DFT results

crystal & system & theory & remark & initial-state Ga 1s core-level binding energy shift relative to the Ga average in the defect-free film [eV] & initial-state contribution to the Ga 1s binding energy shift, referenced to the same atom with no defect present [eV] \\
\hline
a-InGaZnO$_4$ model prepared by cooling at 3 K/ps & Ga atom (bonded to 4 O; 2.47 Å from the defect) at an O vacancy holding one H (charge -1; as H on metal; the missing O was bonded to 3 In; nearest metals In at 1.9 Å, In at 1.9 Å, In at 2.0 Å, Zn at 2.9 Å and Ga at 3.5 Å) & r²SCAN & not checked against measurements; a learned potential made the glass; metals trap two of the electrons, and in HSE06 such forms are almost never as stable as charge +1; includes a lasting rearrangement of the glass; without the cell's charged background, about 0.2 eV higher per unit of positive charge; with the core hole its sign may differ & 0.04 & -0.22 \\